Calculated properties

Crystal, Symmetry, Case, Functional, Remark, Result
Pb5S2I6, "C2/m, No. 12", -, r²SCAN+rVV10, -, harmonic mean of the directional hole effective masses 0.769 m_0
Mg5In2Sn2, -, "slab cut parallel to the (001) plane, about 12 Å thick (on the ordered crystal's own axes), with Ga for the outermost In", GGA-PBEsol, doubtful, DOS within ~0.2 eV of E_F 0.376 states/eV per atom
TiTa2Ru5Al2, P4/mmm, "Fe substituting for Ru (next to 8 Al), 20% Fe", GGA-PBEsol, -, DOS within ~0.4 eV of E_F 0.606 states/eV per atom
Co2PtNi3, Amm2, "(010) surface, 6.4 Å film", optPBE-vdW, -, spin polarization near the Fermi level -74.11 %; max. atomic spin moment m_s 1.964 μ_B
Cs2AgNbSe4, "Fddd, No. 70", "W atom occupying a Nb lattice site (W_Nb), 1 in 4", GGA-PBEsol, -, ΔE_sub 2.5 eV
Zn2In2S5, R3m, "P substituting for S (next to 1 Zn), 1 in 20", BEEF-vdW, "doubtful: the moment doesn't fit the electron count, so bands are partly filled on this k-mesh", total magnetic moment per cell 0.557 μ_B; max. atomic spin moment m_s 0.119 μ_B
NbMoN2, Pmma, "neutral N interstitial, 32-atom cell", PBEsol+DMFT, -, largest long-lived d-shell local moment in the paramagnetic state 0.120 μ_B; highest instantaneous on-site magnetic moment of the d electrons 1.675 μ_B
Nb8Co, I4/mmm, "(100) surface, 9.6 Å film", GGA-PBEsol, -, total magnetic moment per atom 0.1 Bohr magnetons per atom